{"compound": "amorphous HfO2 with 6.7 OH per nm²", "system": "C atom (in a molecule with no bond to the surface; bonded to H, C and S; one of 2 alike) of intact adsorbed thiophene, coverage 0.84 per nm²", "method": "HSE06 ΔSCF on r²SCAN+rVV10 geometries", "remark": "its lab check passed, but had no case like this; one small patch, and a learned potential made the glass", "core-level C 1s binding energy (from the vacuum level of the adsorbate-free surface, calibrated to one measured line) [eV]": 289.71}